DFT results

Q: What does PET-OMat-S+D3(BJ) (machine-learned potential) give for Zn3Cd2In2S8 [F222] (-2.4% biaxial strain in the (001) plane)?
A: The average volume per atom is 22.4 Å^3/atom.

Q: What does PBEsol give for LaNbS4 [No. 15]?
A: The average volume per atom is 22.6 Å^3/atom.